Calculated properties

1. gas-phase reaction SiH3(iBu) → SiH2 + isobutane: ωB97M(2)//PBE0-D3(BJ) (remark: the same calculation in ωB97M-V missed its lab check) activation enthalpy at 298 K (one step) 295.6 kJ/mol
2. baddeleyite-type HfO2, Fe_{Hf}, minimum-energy configuration at every charge state: HSE06 (remark: the supercell may bias an open shell's anisotropy; not checked against measurements) change in formation energy at a hydrostatic volume change of -1.5% (charge -1, Fermi level at the valence band top) -26 meV, change in formation energy at a hydrostatic volume change of +1.5% (charge -1, Fermi level at the valence band top) 39 meV, change in formation energy at -2% biaxial strain in the (001) plane (charge -1, Fermi level at the valence band top) -73 meV, change in formation energy at +2% biaxial strain in the (001) plane (charge -1, Fermi level at the valence band top) 57 meV, change in formation energy at -1% strain under uniaxial stress along [100] (charge -1, Fermi level at the valence band top) 24 meV, change in formation energy at +1% strain under uniaxial stress along [100] (charge -1, Fermi level at the valence band top) -22 meV
3. gallium arsenide GaAs, P_{i}, defect charge +1, carrier-phonon scattering not included: r2SCAN + T-matrix and Boltzmann transport (remark: this method missed its lab check on dopants that give free carriers; the defect's scattering is probably a little low) threshold defect concentration (lowering the lattice thermal conductivity at 300 K by 10%) 3.4e+18 cm⁻³, threshold defect concentration (lowering the lattice thermal conductivity at 300 K by 50%) 5.7e+19 cm⁻³
4. Si, Zr_{i}, charge +1, spin 3/2, about Td symmetry, nucleus: Si with 4 Si at 2.32 to 2.47 Å and 1 Zr at 2.53 Å, 2.53 Å from the atom with the most spin, mean of 4 alike: DD-PBE0 on HSE06 geometries (remark: the isotropic part lacks core polarization) isotropic ²⁹Si hyperfine coupling a -6.16 MHz, axial ²⁹Si hyperfine coupling b (A∥ = a + 2b) -0.55 MHz
5. EtSH adsorbed on 4H-SiC(0001), with one OH on each top Si atom, not dissociated, surface concentration 1.02E14 cm-2: r2SCAN+rVV10 (remark: an idealized termination) deformation energy of the surface 0.07 eV, deformation energy of the adsorbate 0.00 eV, interaction energy of the deformed adsorbate and surface -0.45 eV, nonlocal dispersion term of the adsorption energy -0.23 eV
6. Sn_Ga with added H near the a-Al2O3/a-InGa3Zn2O8 interface, in the amorphous InGa3Zn2O8, 0.7 Å away from interface 1: HSE06 (remark: one site in one model; includes a wider rearrangement of the stack; not checked against measurements) binding energy (positive if bound) relative to a free H atom (Fermi level at the CBM of amorphous InGa3Zn2O8) 3.04 eV
7. the gas-phase reaction Si(CH3)3(NHSi(CH3)3) + Si(NH2)(OSiH3)3 → Si(CH3)3(NHSi(OSiH3)3) + Si(CH3)3(NH2), second reactant: a molecular model of an amino group on oxide; surface modeled: silicon oxynitride: r2SCAN-D4//ωB97X-D3(BJ) (remark: not checked against measurements) activation enthalpy at 298 K (from separated reactants, singlet path) 124.9 kJ/mol
8. decomposition of adsorbed Mo(CH2CHCH2)3 to adsorbed Mo(CH2CHCH2)2 and adsorbed CH2CHCH2 on the Mo(110) surface: harmonic transition-state theory on r2SCAN+rVV10//rev-vdW-DF2 (remark: the same calculation in rev-vdW-DF2 missed its lab check on barriers) log10 of the forward rate constant in s⁻¹ (200 °C) 12.2, log10 of the forward rate constant in s⁻¹ (300 °C) 12.3, log10 of the forward rate constant in s⁻¹ (400 °C) 12.4, log10 of the backward rate constant in s⁻¹ (300 °C, per site at unit coverages) 0.2